DFT results

| Formula | Space group | Method | Remark | Mean electron mass [electron masses] |
|---|---|---|---|---|
| YInSbAsO8 | I-4m2 | AM05 | - | 0.30 |
| orthorhombic BaSrCa2Si2 | Pmn2_1, #31 | HLE17 | - | 0.33 |
| monoclinic ScPO4 | P2_1/c, #14 | WC | - | 1.39 |
| KZnHgGaSe4 | I-4 | mBJ | - | 0.24 |
| NaSnBr3 | Cmc21 | LDA | - | 0.55 |
| monoclinic Cu2AgAl3S6 | C2, #5 | r²SCAN+D3(BJ)-ATM | - | 0.25 |
| tetragonal SrS3 | P-42_1m, #113 | HSE06 | - | 0.53 |
| orthorhombic ordered Ga0.625Al0.375Sb | Amm2, #38 | PBEsol | - | 0.03 |
| Sc5GaN6 | P2/m | PBEsol | doubtful: the gap is so narrow that the bands may be inverted | 0.20 |
| rhombohedral TiAs2S6 | R3, #146 | r²SCAN+D3(BJ)-ATM | - | 2.11 |
| tetragonal MgCu2SiS4 | I-42m, #121 | HSE06 | - | 0.27 |
| trigonal MgPbZnSe3 | P3m1, #156 | PBEsol+D3(BJ) | - | 0.58 |
| cubic ZrPtGe | F-43m, #216 | PBEsol | - | 1.11 |
| rhombohedral NaBrCl2 | R-3m, #166 | LDA (VWN) | - | 0.77 |
| CsRbCa2Sb2 | P4mm | BLYP | - | 0.22 |
| Cu2HgGeS3Te | Cm | HSE06 | - | 0.13 |